Calculated properties

* V3Sb7 (Im-3m, no. 229): SevenNet-0 (machine-learned potential) (remark: without LO-TO splitting) maximum zone-center phonon frequency (no LO-TO splitting) 152 cm⁻¹
* ZnPbSi (P63/mmc, no. 194): MACE-MPA-0 (machine-learned potential) (remark: without LO-TO splitting) maximum zone-center phonon frequency (no LO-TO splitting) 151 cm⁻¹
* Fe5Co4Pt (P4/mmm): SevenNet-l3i5 (machine-learned potential) (remark: without LO-TO splitting) maximum zone-center phonon frequency (no LO-TO splitting) 428 cm⁻¹
* GaAlP2 (R3m): GGA-PBE (remark: without LO-TO splitting) maximum zone-center phonon frequency (no LO-TO splitting) 426 cm⁻¹
* Hf3Si3N8 (Pm, no. 6): PET-OMat-S (machine-learned potential) (remark: without LO-TO splitting) maximum zone-center phonon frequency (no LO-TO splitting) 950 cm⁻¹
* B2 nickel monoaluminide, uniaxial [001] strain of -2.4%: PET-OMat-S (machine-learned potential) (remark: without LO-TO splitting) maximum zone-center phonon frequency (no LO-TO splitting) 297 cm⁻¹
* lithium indium ditelluride (P3m1, no. 156), biaxially strained by +1.5% in the (0001) plane: GGA-PBE (remark: without LO-TO splitting) maximum zone-center phonon frequency (no LO-TO splitting) 340 cm⁻¹
* Hg2SeTe (P3m1, no. 156): MACE-MPA-0 (machine-learned potential) (remark: without LO-TO splitting) maximum zone-center phonon frequency (no LO-TO splitting) 137 cm⁻¹
* PbSiGe2 (P3m1, no. 156): r²SCAN (remark: without LO-TO splitting) maximum zone-center phonon frequency (no LO-TO splitting) 371 cm⁻¹
* Ga3AlN4 (P-43m, no. 215), (001) plane strained biaxially by +1.6%, remaining dimensions unchanged: GFN1-xTB (tight binding) (remark: without LO-TO splitting) maximum zone-center phonon frequency (no LO-TO splitting) 455 cm⁻¹
* Nb2PbS (Imm2, no. 44): SevenNet-0 (machine-learned potential) (remark: without LO-TO splitting) maximum zone-center phonon frequency (no LO-TO splitting) 396 cm⁻¹
* Sc2InN3 (I4/mmm, no. 139), uniaxial [001] strain of -2.25%: GGA-PBEsol (remark: without LO-TO splitting) maximum zone-center phonon frequency (no LO-TO splitting) 607 cm⁻¹